{"compound": "Li3Rh2Ga", "space_group": "P-3m1", "method": "r²SCAN", "mass density [g/cm^3]": 6.17, "E_hull (compound itself excluded from the hull) [meV/atom]": 66, "cohesive energy of the solid [eV atom⁻¹]": 3.41, "D(EF) [per eV per atom]": 0.30}
{"compound": "BaMnGaF7", "space_group": "C2/c", "method": "r²SCAN", "mass density [g/cm^3]": 4.93, "E_hull (compound itself excluded from the hull) [meV/atom]": -3, "cohesive energy of the solid [eV atom⁻¹]": 4.77}
{"compound": "CaW31", "space_group": "Fm-3m", "system": "without spin polarization", "method": "r²SCAN", "mass density [g/cm^3]": 18.54, "cohesive energy of the solid [eV atom⁻¹]": 7.67, "D(EF) [per eV per atom]": 0.434}
{"compound": "SrHf(BO3)2", "space_group": "R-3", "method": "r2SCAN+rVV10", "mass density [g/cm^3]": 5.32, "E_hull (compound itself excluded from the hull) [meV/atom]": -4, "cohesive energy of the solid [eV atom⁻¹]": 7.06}
{"compound": "Ni7O8", "space_group": "Fm-3m", "method": "r²SCAN", "mass density [g/cm^3]": 6.36, "E_hull (compound itself excluded from the hull) [meV/atom]": -10, "cohesive energy of the solid [eV atom⁻¹]": 4.84}
{"compound": "ZnWN2", "space_group": "P63mc", "method": "r2SCAN+rVV10", "mass density [g/cm^3]": 10.99, "E_hull (compound itself excluded from the hull) [meV/atom]": -5, "cohesive energy of the solid [eV atom⁻¹]": 5.41}
{"compound": "ErNiP", "space_group": "P63/mmc", "method": "r²SCAN", "mass density [g/cm^3]": 8.71, "E_hull (compound itself excluded from the hull) [meV/atom]": -54, "D(EF) [per eV per atom]": 0.43}
{"compound": "La3V2N6", "space_group": "I4/mmm", "method": "r²SCAN", "mass density [g/cm^3]": 6.58, "E_hull (compound itself excluded from the hull) [meV/atom]": -141, "cohesive energy of the solid [eV atom⁻¹]": 6.06, "D(EF) [per eV per atom]": 0.25}
{"compound": "BaGeTeO6", "space_group": "P312", "method": "r²SCAN", "mass density [g/cm^3]": 5.44, "E_hull (compound itself excluded from the hull) [meV/atom]": -55, "cohesive energy of the solid [eV atom⁻¹]": 4.76}
{"compound": "Ca2AuN", "space_group": "Cmcm", "method": "r²SCAN", "mass density [g/cm^3]": 6.15, "E_hull (compound itself excluded from the hull) [meV/atom]": -38, "cohesive energy of the solid [eV atom⁻¹]": 4.01, "D(EF) [per eV per atom]": 0.08}
{"compound": "Hf20BC4N15", "space_group": "R3m", "system": "without spin polarization", "method": "r²SCAN", "mass density [g/cm^3]": 13.40, "cohesive energy of the solid [eV atom⁻¹]": 7.60, "D(EF) [per eV per atom]": 0.263}
{"compound": "beta-Ca2SiO4", "space_group": "P21/c", "method": "r²SCAN", "mass density [g/cm^3]": 3.33, "E_hull (compound itself excluded from the hull) [meV/atom]": 14, "cohesive energy of the solid [eV atom⁻¹]": 6.20, "experiment": "density 3.28 g/cm³ (monoclinic (belite))"}
{"compound": "Pd5Bi2", "space_group": "C2/m", "method": "r2SCAN+rVV10", "mass density [g/cm^3]": 12.69, "E_hull (compound itself excluded from the hull) [meV/atom]": -8, "cohesive energy of the solid [eV atom⁻¹]": 4.18, "D(EF) [per eV per atom]": 0.39}
{"compound": "Ca13Rh2", "space_group": "P-1", "method": "r2SCAN+rVV10", "mass density [g/cm^3]": 2.15, "E_hull (compound itself excluded from the hull) [meV/atom]": 12, "cohesive energy of the solid [eV atom⁻¹]": 2.85, "D(EF) [per eV per atom]": 0.87}
{"compound": "BaSm2Mo4O16", "space_group": "C2/c", "method": "r²SCAN", "mass density [g/cm^3]": 5.46, "E_hull (compound itself excluded from the hull) [meV/atom]": -4}
{"compound": "MgPt5", "space_group": "Cmmm", "method": "r²SCAN", "mass density [g/cm^3]": 18.21, "E_hull (compound itself excluded from the hull) [meV/atom]": 1, "cohesive energy of the solid [eV atom⁻¹]": 5.46, "D(EF) [per eV per atom]": 0.74}
{"compound": "Zn3In2Te6", "space_group": "C2", "method": "r2SCAN+rVV10", "mass density [g/cm^3]": 5.70, "E_hull (compound itself excluded from the hull) [meV/atom]": 10, "cohesive energy of the solid [eV atom⁻¹]": 2.79}
{"compound": "SmIr3P", "space_group": "I4mm", "method": "r²SCAN", "mass density [g/cm^3]": 14.92, "E_hull (compound itself excluded from the hull) [meV/atom]": -29, "D(EF) [per eV per atom]": 0.52}
{"compound": "BaZnGeSe4", "space_group": "Ama2", "method": "r²SCAN", "mass density [g/cm^3]": 4.78, "E_hull (compound itself excluded from the hull) [meV/atom]": -8, "cohesive energy of the solid [eV atom⁻¹]": 3.62, "experiment": "density 4.897 g/cm³ (orthorhombic, from X-ray cell)"}
{"compound": "Zr2Pd2Ag", "space_group": "I4/mmm", "method": "r²SCAN", "mass density [g/cm^3]": 9.03, "E_hull (compound itself excluded from the hull) [meV/atom]": 48, "cohesive energy of the solid [eV atom⁻¹]": 4.99, "D(EF) [per eV per atom]": 0.56}
{"compound": "BaBi2O6", "space_group": "P-31m", "method": "r2SCAN+rVV10", "mass density [g/cm^3]": 6.98, "E_hull (compound itself excluded from the hull) [meV/atom]": 8, "cohesive energy of the solid [eV atom⁻¹]": 4.26}
{"compound": "Li4Cr3Ti3V2O16", "space_group": "Cm", "method": "r²SCAN", "mass density [g/cm^3]": 4.11, "E_hull (compound itself excluded from the hull) [meV/atom]": 34, "cohesive energy of the solid [eV atom⁻¹]": 5.80}
{"compound": "Li4Cr3Ti3Nb2O16", "space_group": "Cm", "method": "r2SCAN+U", "mass density [g/cm^3]": 4.36, "E_hull (compound itself excluded from the hull) [meV/atom]": 30}
{"compound": "SrLaMgRuO6", "space_group": "P21", "method": "r²SCAN", "mass density [g/cm^3]": 6.07, "E_hull (compound itself excluded from the hull) [meV/atom]": -26, "cohesive energy of the solid [eV atom⁻¹]": 5.77}